Computed values

compound  case  method  remark  result
excess oxygen atom in a-Ru50Zr50  in one cell, at the highest saddle of the easiest endless path, with nearby atoms Zr 2.07, Zr 2.10, Ru 2.11, Ru 2.13 Å away, without zero-point energy  DFT (r2SCAN)  not checked against measurements; for H in metallic glasses such barriers are mostly above the measured ones; a learned potential made the glass  Ea per atom for permeation from triplet O2(g) -3.04 eV; Ea for diffusion 1.90 eV
excess sulfur atom in a-Ti42Si8N50  in one cell, at the highest saddle of the easiest endless path, with nearby atoms N 2.07, Si 2.14, Ti 2.29, Ti 2.55 Å away, without zero-point energy  PBEsol on rescaled r2SCAN geometries  not checked against measurements; a cell of the glass isn't fully settled; the settled glass's own saddles weren't calculated, which makes the barrier unsure; for H in metallic glasses such barriers are mostly above the measured ones; a learned potential made the glass  Ea per atom for permeation from triplet S2(g) -0.11 eV
an extra S atom in amorphous Ti35Si22N43  in one cell, at the highest saddle of the easiest endless path, with nearby atoms Ti 2.29, Ti 2.30, Si 2.39, Ti 2.46, Si 2.59 Å away, without zero-point energy  RPBE on rescaled r2SCAN geometries  not checked against measurements; for H in metallic glasses such barriers are mostly above the measured ones; a learned potential made the glass  Ea per atom for permeation from triplet S2(g) 0.97 eV